First-principles data

aqueous [Ti(H2PO4)2(OH)3(H2O)]⁻ ion, octahedral, singlet, ligand bound by 2 phosphoryl O, protonated at phosphoryl O ×4; ligand, in any protonation state: phosphate by B3LYP-D4/C-PCM with 12 explicit outer waters → mean bond length from Ti to the ligand's phosphoryl O 2.058 Å, mean bond length from Ti to hydroxide 1.870 Å, mean bond length from Ti to water 2.137 Å, number of hydrogen bonds donated to the outer waters 6, number of hydrogen bonds accepted from the outer waters 9